## Ba2TiSnO6 (space group Fm-3m, #225)
rigid-ion Morse (force field) results
volume: 13.4 Å^3/atom

## FeSe (space group P4/nmm, #129), ultrathin sheet, 1 layer
vdW-DF-C09 results
remark: doubtful: it includes the strain energy of another functional's geometry
formation enthalpy: -0.04 eV atom⁻¹

## ordered Sn0.5Ge0.5S0.5Se1.5 (space group P3m1, #156), neutral interstitial Ge, 24-atom cell, from the pure elements
PBE+D3(BJ) results
E_form: -0.27 eV

## PtAl, film with its surfaces parallel to the (001) planes, about 10 Å thick
DFT-PBE results
lattice parameter along the a axis: 4.915 Å
b: 4.915 Å
avg. NN distance rNN: 2.559 Å
geometric thickness (center to center of the outermost atoms): 8.065 Å

## Bi2InSbTe6 (space group Cm, #8)
PBE+D3(BJ) results
lattice parameter along the a axis: 20.15 Å
b: 4.329 Å
c lattice constant: 7.445 Å
density: 7.324 g cm⁻³
avg. NN distance rNN: 3.028 Å
conventional unit-cell parameter β: 97.53 °

## ordered Hf0.5Ti0.5S2 (space group Cmmm, #65), Hf-site vanadium, 1 in 4
PET-OMat-S (machine-learned potential) results
substitution energy E_sub: 2.35 eV

## ordered HfGe0.5Si0.5O4 (space group I-4, #82), neutral Hf monovacancy (site 1 of 2), 24-atom cell
DFT-PBEsol results
calculated width of the largest electronic gap close to EF: 3.564 eV
calculated occupied-unoccupied gap: 0.000 eV

## HfNI (space group R-3m, #166)
BLYP results
calculated width of the largest electronic gap close to EF: 0.880 eV
calculated occupied-unoccupied gap: 0.880 eV

## LaSc2BiO6 (space group R3, #146), neutral Sc monovacancy (site 2 of 2), 30-atom cell, from the pure elements
SevenNet-l3i5+D3(BJ) (machine-learned potential) results
E_form: 10.92 eV

## In4AlGaN6 (space group Cm), neutral N interstitial, 36-atom cell, from the pure elements
DFT-r2SCAN results
remark: doubtful: it includes the strain energy of another functional's geometry
E_form: 2.70 eV

## Pt2CuAl6 (space group P-3m1, #164), Al-site Ge (next to 6 Al and 4 Pt), 16.7% Ge
DFT-r2SCAN results
density of states N(E) averaged over approximately EF ± 0.4 eV: 0.308 states/eV per atom

## NbW2Mo3 (space group C2/m, #12)
DFT-r2SCAN results
shortest interatomic distance: 2.711 Å

## ordered Ge1.5Si1.5N4 (space group P-6, #174), neutral Si monovacancy, 28-atom cell, from the pure elements
RPBE results
remark: doubtful: it includes the strain energy of another functional's geometry
E_form: 10.59 eV

## Ga3As2Sb (space group Imm2, #44), (010)-oriented surface, 18.6 Å film
HSE06@PBE results
calculated energy gap: 1.14 eV

## MnFeAl2Sn2 (space group P-4m2), (001) surface, 12.0 Å film
DFT-PBEsol results
density of states N(E) averaged over approximately EF ± 0.2 eV: 0.670 states/eV per atom
spin polarisation in the vicinity of the Fermi level: -58.48 %
largest local spin magnetic moment μ_spin: 2.209 μB

## ScNbSi2 (space group Pmc21, #26)
DFT-PBE results
volume: 16.4 Å^3/atom